According to HSE06, a slab cut parallel to the (010) plane of Ba3Cu2O5 (about 8 Å thick (on the ordered crystal's own axes), with Sr for the outermost Ba) has an ionization energy of 3.96 eV.
At the r2SCAN+rVV10 level, the trirutile Cr2TeO6 (001) surface (13.7 Å film) shows an ionization energy of 7.24 eV.
According to mBEEF, a neutral V_S center in a sheet of platinum disulphide (36-atom cell) (remark: doubtful) has an ionization energy of 6.25 eV.
At the r2SCAN level, the digallium pentatelluride (101) surface (space group I4/m) (5.1 Å film) shows an ionization energy of 5.51 eV.
At the TPSS level, the (11-20) surface of Mg2Cd3S4Se (space group R3m) (8.2 Å film) shows an ionization energy of 6.02 eV.
At the r2SCAN level, the (100) surface of BaGaAl (space group P4/nmm) (4.4 Å film) shows an ionization energy of 2.74 eV.
According to HSE06, the Y4N2S2Se (010) surface (space group C2/m) (5.7 Å film) has an ionization energy of 4.56 eV.
At the MS1 level, a slab cut parallel to the (010) plane of MgCdS2 (about 13 Å thick, with Sn for the outermost Mg) shows an ionization energy of 3.86 eV.
According to mBEEF, the (001) surface of NiV2O6 (space group C2/c) (8.0 Å film) has an ionization energy of 8.41 eV.
According to HISS, the CsYMnBr6 (11-20) surface (space group P312) (10.5 Å film) has an ionization energy of 7.62 eV.
According to r2SCAN+SOC, the BaCuBiSe3 (010) surface (space group P21/m) (8.3 Å film) has an ionization energy of 4.41 eV.
According to PBEsol+D3, the RbSb2Se4 (001) surface (space group P-1) (9.3 Å film) has an ionization energy of 4.95 eV.
According to r2SCAN+D3(BJ), a 2D slab of LaFI2 (space group P63/mmc) (2 layers) has an ionization energy of 6.77 eV.
At the LDA level, the (11-20) surface of SnGe4S2Te3 (space group R3m) (8.1 Å film) shows an ionization energy of 4.94 eV.
At the r2SCAN+rVV10 level, a 2D slab of Sn2Ge2S3Se5 (remark: doubtful) shows an ionization energy of 6.41 eV.
At the HSEsol level, the Ca4MgTe5 (11-20) surface (space group R-3m) (4.4 Å film) shows an ionization energy of 5.32 eV.